compound; functional; result
In0.25Ga0.75N/In0.125Al0.875N interface on GaN(0001); HSE06 + SOC; "electron barrier from In0.25Ga0.75N into In0.125Al0.875N 1.32 eV; calculated band gap of In0.25Ga0.75N 2.30 eV; calculated band gap of In0.125Al0.875N 4.34 eV"
β-Al0.25Ga1.75O3/β-AlGaO3 on β-AlGaO3(001); a dielectric-dependent hybrid + SOC; "electron barrier from β-Al0.25Ga1.75O3 into β-AlGaO3 0.786 eV; calculated band gap of β-Al0.25Ga1.75O3 5.45 eV; calculated band gap of β-AlGaO3 6.35 eV"
In0.6875Ga0.3125As/AlAs0.5625Sb0.4375 interface on InP(001); HSE06 + SOC; "electron barrier from In0.6875Ga0.3125As into AlAs0.5625Sb0.4375 0.948 eV; hole barrier from In0.6875Ga0.3125As into AlAs0.5625Sb0.4375 0.127 eV; calculated band gap of In0.6875Ga0.3125As 0.477 eV; calculated band gap of AlAs0.5625Sb0.4375 1.55 eV"
In0.5625Al0.125Ga0.3125As/GaAs0.5625Sb0.4375 interface on InP(001); HSE06 + SOC; "electron barrier from In0.5625Al0.125Ga0.3125As into GaAs0.5625Sb0.4375 0.327 eV; hole barrier from In0.5625Al0.125Ga0.3125As into GaAs0.5625Sb0.4375 -0.408 eV; calculated band gap of In0.5625Al0.125Ga0.3125As 0.771 eV; calculated band gap of GaAs0.5625Sb0.4375 0.690 eV"